LiCN (lithium cyanide) (Pmmn) was studied in AK13, where its calculated E_g equals 5.31 eV.